Calculated properties

In substituting for As near the interface between HfO2 and In-terminated InAs(001), 8.2 Å into the InAs from interface 1, the upper cation-terminated (001) face of InAs against HfO2, at a site bonded to 4 In by HISS (remark: one site in one model; the same calculation in HSE06 missed its lab check) → effective correlation energy U for defect charge q = 0 0.34 eV, effective correlation energy U for defect charge q = -1 0.35 eV
O interstitial near the amorphous ZrO2/amorphous SiO2 interface, 0.8 Å into the amorphous ZrO2 from interface 1, bonded to 2 O at charge +2, bonded to 3 Zr at charge -2 by HSE (remark: one site in one model; the defect moves or rebonds away from this site; not converged with the cell's size; its depth differs with its charge; this method missed its lab check) → effective correlation energy U for defect charge q = +1 -0.49 eV, effective correlation energy U for defect charge q = 0 1.17 eV, effective correlation energy U for defect charge q = -1 -1.09 eV
V_O near the orthorhombic Hf0.5Zr0.5O2(100)/amorphous Al2O3 interface, 2.3 Å into the amorphous Al2O3 from interface 1, at a site bonded to 3 Al by TASK (remark: one site in one model; a lower structure may be missing; the same calculation in HSE06 missed its lab check) → effective correlation energy U for defect charge q = +1 -0.83 eV
a Si vacancy near the interface of SiO2 on Si0.75Ge0.25(110) strained to Si, 0.8 Å into the Si0.75Ge0.25 from interface 2, at a site bonded to 1 O + 3 Si by HSE (remark: one site in one model; includes a wider rearrangement of the stack; not converged with the cell's size; this method missed its lab check) → effective correlation energy U for defect charge q = -1 0.59 eV
interstitial C near the interface of Al2O3 on 4H-SiC(0001), 0.5 Å into the amorphous Al2O3 from interface 2, the C face, (000-1), of 4H-SiC against Al2O3, bonded to 1 C + 3 Si at charge +2, bonded to 2 Al + 1 C + 1 Si at charge -4 by HISS (remark: one site in one model; includes a wider rearrangement of the stack; its depth differs with its charge; the same calculation in HSE06 missed its lab check) → effective correlation energy U for defect charge q = +1 -0.46 eV
near-interfacial C_i defect in the SiO2-on-4H-SiC(1-100) structure, 1.0 Å into the amorphous SiO2 from interface 2, bonded to 1 C + 3 Si at charge +2, bonded to 1 C + 2 Si at charge -2 by r²SCAN (remark: one site in one model; includes a wider rearrangement of the stack; the defect moves or rebonds away from this site; not converged with the cell's size; the same calculation in HSE06 missed its lab check) → effective correlation energy U for defect charge q = 0 3.78 eV
Zn_Hf point defect close to the interface of amorphous HfO2 on amorphous InGaZnO4, 1.3 Å into the amorphous HfO2 from interface 2, at a site bonded to 6 O by HISS (remark: one site in one model; includes a wider rearrangement of the stack; involves a charge at which the stack's own anions bond to each other; the same calculation in HSE06 missed its lab check) → effective correlation energy U for defect charge q = +1 -0.37 eV, effective correlation energy U for defect charge q = 0 0.85 eV, effective correlation energy U for defect charge q = -1 -0.41 eV
H interstitial near the interface between h-BN and monolayer WSe2, 3.3 Å into the h-BN from interface 2, bonded to 1 N at charge +1, bonded to 2 B at charge -1 by HSE06+D3(BJ) (remark: one site in one model; includes a wider rearrangement of the stack; not converged with the cell's size; this method missed its lab check) → effective correlation energy U for defect charge q = 0 -1.55 eV